compound; system; theory; remark; C_Q(⁷¹Ga) [MHz]
amorphous InGaZnO4 with a low mass density of 5.53 g cm⁻³; "Ga atom (bonded to 4 O; 2.87 Å from the defect) at interstitial H (charge +1; as a hydroxyl; nearest metals In at 2.5 Å, Zn at 2.6 Å, In at 2.6 Å, Zn at 2.7 Å and Ga at 2.9 Å)"; HSE06 on r2SCAN geometries; "such values missed their lab check; a learned potential made the glass; includes a lasting rearrangement of the glass"; -26.3